DFT (r2SCAN) run on CaTi2S4 (C2/m) finished: magnetic moment per atom = 0.29 μ_B/atom
r²SCAN+U run on Sr10Cu5W4MoO30 (I4/m) finished: magnetic moment per atom = 0.00 μ_B/atom